Calculated properties

r2SCAN on HSE06 geometries run on 3C-SiC (space group F-43m), Mn on Si's site, 3C polytype, charge +1, spin 1, about Td symmetry (remark: may be spin-contaminated) finished: net spin on all the C atoms = -0.48 electrons, net spin on all the Mn atoms = 2.33 electrons, net spin on all the Si atoms = 0.15 electrons